DFT results

| Crystal | Symmetry | Case | Theory | Remark | Isotropic hyperfine constant a(²⁹Si) [MHz] | Axial component b of the ²⁹Si hyperfine tensor (A∥ = a + 2b) [MHz] |
|---|---|---|---|---|---|---|
| 4H-SiC | P63mc | vanadium (V, which isn't a vacancy) on Si's site next to interstitial C, 4H polytype, charge 0, spin 1/2, on the quasi-cubic site of Si, about Cs symmetry, nucleus: Si with 4 C at 1.86 to 1.90 Å, 2.96 Å from the atom with the most spin, mean of 2 alike | r²SCAN on HSE06 geometries | the isotropic part lacks core polarization | -31.4 | -2.15 |